{"formula": "4H-SiC", "sg": "P63mc", "case": "O on C's site next to a vacancy of Si, 4H polytype, charge -1, spin 1/2, on the hexagonal site of C and the quasi-cubic site of Si, about C1 symmetry, nucleus: C with 3 Si at 1.78 to 1.79 Å, 3.37 Å from the atom with the most spin", "xc": "DD-PBE0 on HSE06 geometries", "isotropic ¹³C hyperfine coupling a [MHz]": 21.0, "axial ¹³C hyperfine coupling b (A∥ = a + 2b) [MHz]": 7.96, "net spin on the atom (in its Voronoi cell) [electrons]": 0.087}
{"formula": "SrRuO₃/t-BaTiO₃ (P4mm)/SrRuO₃ (001) junction with SrO-terminated electrodes at zero bias (short circuit)", "case": "21 cation planes thick, ending in TiO2, cubic perovskite SrRuO3 strained to fit the film, abrupt single-domain model, planes counted from the interface that the polarization points away from", "xc": "r2SCAN+rVV10", "remark": "not checked against measurements", "out-of-plane polar cation-anion offset in cation plane 7 [Å]": 0.10, "out-of-plane polar cation-anion offset in cation plane 8 [Å]": 0.08, "out-of-plane polar cation-anion offset in cation plane 9 [Å]": 0.10, "out-of-plane polar cation-anion offset in cation plane 10 [Å]": 0.08, "out-of-plane polar cation-anion offset in cation plane 11 [Å]": 0.10, "out-of-plane polar cation-anion offset in cation plane 12 [Å]": 0.08}
{"formula": "bare NiAl(110)", "case": "surface Al atom (bonded to 6 Ni and 3 Al, and to O of the adsorbate; 0.1 Å above the adsorbate-free surface's top heavy atom; one of 3 alike) beside reacted O3 (split into 3 × O (on Al and Ni)), coverage 1.08 per nm²", "xc": "r2SCAN on r2SCAN+rVV10 geometries", "remark": "other products may be lower", "Bader charge of Al (ground state) [e]": 1.89, "Bader charge of Al (with the core hole, counting its charge) [e]": 0.76}
{"formula": "α-cristobalite SiO2(101) with 4.9 single silanols per nm²", "case": "band of the Si-O stretch of O bonded to two Si (mixed with the O-Si stretch of SiH3 bonded to O; one mode per cell) at the reacting site before the step O-SiH3* + H2O → O-SiH2(OH)* + H2 (earlier: SiH3(NiPr2) binds at O-H and loses NiPr2 as HNiPr2), 1.6 nm² cell", "xc": "DFT-PBEsol", "remark": "not checked against measurements; rough, from few k-points", "infrared intensity (per cell, summed over both in-plane directions) [km/mol]": 93}
{"formula": "layered hexagonal AlN alloyed with Sc (41.7% of the cation sublattice), flat layers imposed", "case": "zero external stress, random alloy modelled by one Al₂₈Sc₂₀N₄₈ SQS", "xc": "r2SCAN+rVV10", "lattice constant a [Å]": 3.465, "lattice constant c [Å]": 4.309}
{"formula": "surface dissociation step CH₂C* + * → CHC* + H* on Al/Sc-terminated Al₃Sc(111)", "xc": "rev-vdW-DF2", "C-H distance in the transition state (breaking bond) [Å]": 1.57, "magnitude of the transition state's imaginary frequency (rigid slab) [cm-1]": 841, "net Bader charge on the adsorbate in the transition state [e]": -1.91, "zero-point correction to the forward barrier [eV]": -0.18}
{"formula": "gas-phase fragmentation of Ga(NH₂) into atomic gallium and NH₂", "xc": "PBE0-D3(BJ)//ωB97X-D3(BJ)", "remark": "not checked against measurements", "bond dissociation energy at 0 K [eV]": 3.58}
{"formula": "atomic H adsorbed on Ru(0001) precovered with 2.5 chd per nm²", "case": "1.59 nm² cell, chd: 1,3-cyclohexadiene", "xc": "r2SCAN+rVV10//rev-vdW-DF2", "remark": "the same calculation in rev-vdW-DF2 missed its lab check on clean surfaces", "formation energy (against H2(g)) [eV]": -0.59}
{"formula": "cyclo[C(CH2CH3)(SiCl3)CHCHCHCH] adsorbed on Si-terminated IrSi(011) (axes b < a < c)", "xc": "detailed balance with unit sticking on r2SCAN+rVV10//rev-vdW-DF2", "remark": "the same calculation in rev-vdW-DF2 missed its lab check on binding energies", "log10 of the desorption rate constant in s⁻¹ (200 °C)": -3.3, "log10 of the desorption rate constant in s⁻¹ (300 °C)": 0.8, "log10 of the desorption rate constant in s⁻¹ (400 °C)": 3.6}
{"formula": "AlMe2Cl adsorbed on Ir(111), with a quarter layer of O in fcc hollows (2×2)", "case": "coverage 0.98 per nm², intact", "xc": "r2SCAN+rVV10", "remark": "at best metastable, as a reacted form is lower in r2SCAN+rVV10", "net Bader charge on the adsorbate [e]": 0.29, "work function change on adsorption [eV]": -0.11}
{"formula": "reaction 3/2 NiSi2(s) + NiCl2(g) → 5/2 NiSi(s) + 1/2 SiCl4(g)", "xc": "rev-vdW-DF2", "remark": "this method missed its lab check, putting depositions too far uphill", "electronic reaction energy [eV]": -3.88, "reaction free energy with each gas at 1 bar (200 °C) [eV]": -3.33, "reaction free energy with each gas at 1 bar (300 °C) [eV]": -3.22, "reaction free energy with each gas at 1 bar (400 °C) [eV]": -3.11}
{"formula": "gas-phase reaction Zr(OMe)4(PH3) → Zr(OMe)4 + PH3", "xc": "r2SCAN-D4//PBE0-D3(BJ)", "remark": "not checked against measurements", "bond dissociation enthalpy at 298 K [kJ/mol]": 13.2}
{"formula": "reaction cyclo[CH(Si)CHCHCHCH]* → (Cp)* + Si* on Co/Si-terminated CoSi(100)", "xc": "harmonic transition-state theory on RPBE//rev-vdW-DF2", "log10 of the forward rate constant in s⁻¹ (200 °C)": 11.3, "log10 of the forward rate constant in s⁻¹ (300 °C)": 11.7, "log10 of the forward rate constant in s⁻¹ (400 °C)": 12.0, "log10 of the backward rate constant in s⁻¹ (300 °C, per site at unit coverages)": 9.2}
{"formula": "the gas-phase ion-pair formation e⁻ + Et2O → OEt⁻ + C2H5⁺ + e⁻", "case": "parent molecule: diethyl ether", "xc": "CCSD(T)//ωB97X-D3(BJ)", "remark": "not checked against measurements", "thermochemical threshold energy at 0 K [eV]": 10.05}
{"formula": "GaCl₂⁺ + GeH₃ dissociation channel of isolated Ga(GeH₃)Cl₂⁺", "xc": "ωB97M-V//ωB97X-D3(BJ)", "remark": "not checked against measurements", "dissociation energy at 0 K [eV]": 1.31}
{"formula": "gas-phase dissociative electron attachment e⁻ + TaCl5(NCMe) → TaCl4(NCMe) + Cl⁻", "case": "NCMe: acetonitrile", "xc": "PBE0-D3(BJ)//ωB97X-D3(BJ)", "remark": "not checked against measurements", "thermochemical threshold energy at 0 K [eV]": 0.05}